DFT results

crystal  symmetry  case  method  remark  result
Cu3Se2  Imma  -  DFT (r2SCAN)  the magnetic order is undecided  highest magnetic moment on any atom 0.05 μ_B; net magnetization 0.03 T; absolute spin polarisation at the Fermi level 10 %; energy gain of the FM state over the most stable alternative spin configuration 0.0 meV per magnetic atom
Hf2ZrPbB5  P-6m2  -  DFT (r2SCAN)  -  formation energy -0.89 eV atom⁻¹
orthorhombic Sc$_3$SiB$_6$  #51  -  DFT-PBEsol  -  formation energy -0.75 eV atom⁻¹
triclinic EuAg$_{15}$CdIn$_{15}$Se$_{16}$S$_{16}$  #1  -  r2SCAN+rVV10  -  D$_{calc}$ 5.36 g cm⁻³; decomposition energy (negative if stable) 30 meV atom⁻¹; cohesion energy 3.44 eV atom⁻¹
cubic Mg$_4$ON$_2$  #227  -  hybrid DFT (HSE06)  -  computed electronic band gap 1.40 eV
monoclinic GaV$_3$O$_8$  #8  -  r2SCAN+U+rVV10  -  formation energy -2.32 eV atom⁻¹
tetragonal Sc$_4$Te$_5$  #87  -  DFT (r2SCAN)  -  magnetization M 0.00 μ_B/atom
TlRhGeS4  R-3  (0001) surface  DFT (r2SCAN)  -  surface energy per unit area 0.07 J m⁻²
hexagonal Pr$_4$Th$_6$H$_6$Se$_{15}$  #174  -  hybrid DFT (HSE06)  4f levels left out  computed direct gap E$_g$^dir 1.71 eV
YInAl2O6  Pmc21  -  DFT (r2SCAN)  -  G-modulus 117 GPa; Young modulus 297 GPa
monoclinic Sr$_3$MgTa$_2$O$_9$  #14  ion: Mn2+  r2SCAN+U, scaled to measurement  -  r2SCAN+U-derived photon energy of Mn(II) emission 1.55 eV
rhombohedral Zr$_8$O$_3$N$_9$  #148  -  DFT (r2SCAN)  -  D$_{calc}$ 5.74 g cm⁻³; decomposition energy (negative if stable) 75 meV atom⁻¹; cohesion energy 7.01 eV atom⁻¹; density of states at the Fermi level 0.36 per eV per atom
orthorhombic Mg$_6$PtO$_8$  #63  -  hybrid DFT (HSE06)  -  formation energy -2.35 eV atom⁻¹
ZnAlSbTe  P2221  -  r2SCAN+rVV10  -  mean atomic volume 28.7 Å^3/atom
orthorhombic La$_2$Sn$_3$Bi$_5$(010) surface  #65  -  DFT (r2SCAN)  -  surface energy per unit area 0.14 J m⁻²
monoclinic La$_6$GeTe$_7$  #4  -  r2SCAN+rVV10  -  G-modulus 31 GPa; Young modulus 79 GPa